Task: estimate the ωB97M-V//r2SCAN+rVV10 result for BCl3 adsorbed on amorphous Si2N2O (1.7 NH2/nm², 3.4 OH/nm², 3.4 NH/nm²) (cell footprint 1.18 nm²) (remark: not checked against measurements; includes a surface proton's move; one patch of a glass that a learned potential made; the slab has a lower form).
Answer: adsorption energy for molecular (undissociated) adsorption, negative if favorable -1.56 eV

Q: What does PBE0-D3(BJ)//ωB97X-D3(BJ) give for the gas-phase dissociation IrMeF2 → IrMeF + F (remark: not checked against measurements; a ground state's spin is unsure)?
A: The BDE at 0 K is 4.52 eV.

Q: What does HSE06-D3(BJ)//r2SCAN+rVV10 give for the etch step (*O)3Si(CH3) + HF(g) + H2O(g) → (*O)2SiF(CH3) + *OH + H2O(g) (HF breaking the Si-O back bond, with H2O as the proton's relay) on α-cristobalite SiO2(101) with 4.9 single silanols per nm² (1.63 nm² cell) (remark: r2SCAN+rVV10 missed its lab check on barriers; a better way to the gas may need less)?
A: The max(E_later − E_earlier) over all pairs of states on the reaction pathway, desorption included is 1.98 eV.

Task: estimate the ωB97M-V//ωB97X-D3(BJ) result for gaseous RhH (name: rhodium monohydride).
Answer: energy of the relaxed cation relative to the cation at the neutral geometry -0.06 eV and negative-ion energy change on relaxing from the neutral's geometry 0.00 eV

Task: estimate the HSE06 on r2SCAN+rVV10 geometries result for P42/nmc ZrO2 containing 12.5 cation% Al, 6.25 cation% Si and compensating vacancies on 3.12% of O sites (fully relaxed, single Zr26Al4Si2O62 SQS) (remark: not checked against measurements; the polar phase is strongly distorted).
Answer: energy of the highest filled state with respect to the polar Pca2_1 phase's, with the anions as the alignment reference -0.04 eV and conduction band edge relative to that of the polar Pca21 phase, with levels aligned at the anions 0.40 eV

Q: What does DD-r2SCAN give for Ge substituting for Zr in monoclinic ZrO2 (lowest-energy configuration for each charge state) (remark: the supercell may bias an open shell's anisotropy; not checked against measurements)?
A: The lowest eigenvalue of the elastic dipole tensor in charge state +1, with the Fermi level at the VBM (positive for lattice expansion) is -15.0 eV, the P2 (principal elastic dipole components ordered P1 ≤ P2 ≤ P3, positive = expansive), q = +1, EF = E_VBM is -5.1 eV and the maximum eigenvalue of the elastic dipole tensor Pij for q = +1 and EF = E_VBM (positive = expansive) is 0.0 eV.

Q: What does r2SCAN-D4/SMD//B3LYP-D4 with 12 explicit outer waters give for the aqueous complexation reaction [Fe(H2O)6]³⁺ + C3H6NO2⁻ = [Fe(C3H7NO2)(OH)(H2O)4]²⁺ + H2O (ligand, in any protonation state: β-alaninate) (remark: the same calculation in ωB97M-V/SMD missed its lab check; the method's mean absolute error on like measurements is 1.9 log units)?
A: The base-10 logarithm of the binding constant K at 25 °C is 12.0.

Q: What does HSE06 on r2SCAN geometries give for an O atom (neighbours Zn at 1.92 Å (which has 4 O), In at 2.05 Å (5 O), In at 2.09 Å (5 O); 3.07 Å from the defect) at an O vacancy (charge +1; the missing O was bonded to 2 In, 1 Ga and 1 Zn; nearest metals Zn at 2.1 Å, In at 2.2 Å, In at 2.3 Å, Ga at 2.5 Å and In at 3.3 Å) in a-InGaZnO (In:Ga:Zn = 1:2:1) (remark: not checked against measurements; a learned potential made the glass; this form is never the stable one in HSE06)?
A: The isotropic hyperfine interaction constant of the ¹⁷O nucleus is -41.8 MHz, the oxygen-17 principal hyperfine parameter A of smallest magnitude is -34.3 MHz, the principal ¹⁷O HFCC (middle in magnitude) is -34.8 MHz and the largest-magnitude principal component of the oxygen-17 hyperfine interaction is -56.3 MHz.